* monoclinic ZrO2 (P21/c), N on O's site next to interstitial H, charge -1, spin 1/2, on the O site with 3 Zr at a mean 2.09 Å, about C1 symmetry, nucleus: Zr with 7 O at 2.05 to 2.30 Å, 5.77 Å from the atom with the most spin: r2SCAN on HSE06 geometries (remark: hardly checked against measurements for such a metal; this charge is never the stable one; much of the isotropic part may be the PAW potential's error; the isotropic part is numerically unsure by about 3 MHz; the orbital term is left out, and may be large; the isotropic part lacks core polarization; in a test radical the isotropic part was over 25% off the all-electron value) ⁹¹Zr isotropic hyperfine coupling constant -4.68 MHz